DFT results

VPtS4 [C2/m], neutral S-on-Pt antisite, 36-atom cell, from the pure elements / HSE06+D3(BJ) (remark: doubtful: it includes the strain energy of another functional's geometry) / defect formation energy: 2.00 eV
SrCo$_2$N$_2$ [I4/mcm], $\mathrm{Va_{Co}}^{0}$, 30-atom cell, from the pure elements / optB88-vdW (remark: doubtful: it includes the strain energy of another functional's geometry) / defect formation energy: 1.13 eV